{"compound": "initially bare Ag(111), after adsorbing 10.4 N per nm²", "system": "0.86 nm² cell", "method": "rev-vdW-DF2//r²SCAN+rVV10", "remark": "a rebuilt layer, which a real surface needn't reach; r2SCAN+rVV10 missed its lab check on level shifts", "electron work function [eV]": 6.09, "ΔWF vs. unmodified surface [eV]": 1.35}